Calculated properties

Task: estimate the LDA (VWN) result for a (100) thin film of InBi intermetallic (about 10 Å thick, with P for the outermost Bi) (remark: doubtful).
Answer: DOS near E_F (about ±0.2 eV) 0.294 states/eV per atom

Q: What does PBE give for the (111) face of CuAl₃ intermetallic (space group Pm3̄m, cubic) (4.5 Å film) (remark: doubtful)?
A: The DOS near E_F (about ±0.2 eV) is 0.683 states/eV per atom.

Task: estimate the PBEsol result for the (110) face of ordered Hf₀.₅Ti₀.₅Si₂ (space group F222, orthorhombic) (8.4 Å film).
Answer: DOS near E_F (about ±0.2 eV) 0.611 states/eV per atom

Task: estimate the r2SCAN result for a (100) thin film of titanium iridium oxide TiIrO₄ (about 10 Å thick ({110} on the underlying tetragonal axes), with Se for the outermost O).
Answer: DOS near E_F (about ±0.2 eV) 0.534 states/eV per atom

Task: estimate the PBEsol result for the (001) face of TaGeSi (space group C2, monoclinic) (13.3 Å film).
Answer: DOS near E_F (about ±0.2 eV) 0.538 states/eV per atom

Task: estimate the LDA result for HfMoCN (space group P3m1).
Answer: DOS near E_F (about ±0.2 eV) 0.338 states/eV per atom, Fermi velocity averaged over the Fermi surface 3.678 10⁵ m/s, G_H 187.0 GPa, Young's modulus (Voigt–Reuss–Hill average) 469.2 GPa, c11 552.8 GPa and c12 215.5 GPa

Task: estimate the LDA result for full-Heusler AlNi₂Mn.
Answer: DOS near E_F (about ±0.2 eV) 0.688 states/eV per atom, Fermi velocity averaged over the Fermi surface 4.085 10⁵ m/s, spin polarization P close to the Fermi level -32.25 % and largest atomic spin magnetic moment 3.217 μ_B

Q: What does PBEsol give for the (110) face of PdNi₃ intermetallic (space group Pmmm, orthorhombic) (4.1 Å film)?
A: The DOS near E_F (about ±0.2 eV) is 1.912 states/eV per atom, the spin polarization P close to the Fermi level is -78.23 % and the largest atomic spin magnetic moment is 0.756 μ_B.

Q: What does r2SCAN give for the (101̄0) face of Pd₆GeSi₂ (space group P6̄2m, hexagonal) (22.7 Å film)?
A: The DOS near E_F (about ±0.2 eV) is 0.204 states/eV per atom.

Task: estimate the PBE result for Fe₃Ni₂ intermetallic (space group I4/mmm, tetragonal).
Answer: DOS near E_F (about ±0.2 eV) 0.633 states/eV per atom, spin polarization P close to the Fermi level -42.30 % and largest atomic spin magnetic moment 2.688 μ_B
Experiment gives Fe0.6Ni0.4 (alloy, Fm-3m) an ordered moment of 2.44 μB (polycrystal, for Fe, 298 K, disordered, neutron scattering).

Task: estimate the PBEsol result for the (110) face of titanium tantalum silicide TiTaSi₄ (space group F222, orthorhombic) (4.1 Å film) (remark: doubtful).
Answer: DOS near E_F (about ±0.2 eV) 0.698 states/eV per atom

Task: estimate the r2SCAN result for the (101̄0) face of hexagonal close-packed Pd (18.8 Å film).
Answer: DOS near E_F (about ±0.2 eV) 2.090 states/eV per atom

Task: estimate the LDA result for ordered Hf₀.₅Ti₀.₅Ge (space group Amm2, orthorhombic).
Answer: DOS near E_F (about ±0.2 eV) 0.462 states/eV per atom and Fermi velocity averaged over the Fermi surface 3.832 10⁵ m/s

Q: What does PBE give for the (110) face of iron cobalt nickel boride Fe₂CoNiB₂ (space group Fmm2, orthorhombic) (5.3 Å film)?
A: The DOS near E_F (about ±0.2 eV) is 0.774 states/eV per atom, the spin polarization P close to the Fermi level is -46.65 % and the largest atomic spin magnetic moment is 2.841 μ_B.

Task: estimate the PBE result for the (001) face of rhodium germanide RhGe (space group Pnma, orthorhombic) (9.7 Å film).
Answer: DOS near E_F (about ±0.2 eV) 0.532 states/eV per atom

Task: estimate the PBE result for the (0001) face of ordered Sn₀.₅Ge₀.₅ (space group R3̄m, rhombohedral) (21.5 Å film, hydrogen-capped).
Answer: DOS near E_F (about ±0.2 eV) 0.032 states/eV per atom and surface energy γ relative to the bulk crystal and gas-phase H₂ 0.414 J/m²

Task: estimate the LDA result for the (100) face of tungsten titanium oxide WTiO₄ (space group Pmma, orthorhombic) (7.9 Å film).
Answer: DOS near E_F (about ±0.2 eV) 0.268 states/eV per atom

Task: estimate the PBEsol result for the (111) surface of NaTh3 (space group Pm-3m) (11.4 Å film) (remark: doubtful).
Answer: DOS near E_F (about ±0.2 eV) 1.472 states/eV per atom

Q: What does PBE give for the (110) face of TiWRh₂ intermetallic (space group P4/mmm, tetragonal) (5.9 Å film)?
A: The DOS near E_F (about ±0.2 eV) is 0.999 states/eV per atom.

Q: What does PBEsol give for the (110) face of FeNi₂Zn intermetallic (space group Pmmm, orthorhombic) (6.1 Å film)?
A: The DOS near E_F (about ±0.2 eV) is 0.769 states/eV per atom, the spin polarization P close to the Fermi level is -45.59 % and the largest atomic spin magnetic moment is 2.835 μ_B.

Q: What does r2SCAN give for the (100) face of AgCu₂Al₃ intermetallic (space group C2, monoclinic) (6.8 Å film) (remark: doubtful)?
A: The DOS near E_F (about ±0.2 eV) is 0.348 states/eV per atom.

Task: estimate the PBEsol result for the lithium carbide LiC₆ (space group P6/mmm, hexagonal).
Answer: DOS near E_F (about ±0.2 eV) 0.167 states/eV per atom

Q: What does r2SCAN give for the (100) face of vanadium tungsten nitride VWN₂ (space group Imm2, orthorhombic) (8.5 Å film)?
A: The DOS near E_F (about ±0.2 eV) is 0.381 states/eV per atom.

Q: What does PBE give for the (100) face of FeB-type TiSi (12.9 Å film)?
A: The DOS near E_F (about ±0.2 eV) is 0.509 states/eV per atom.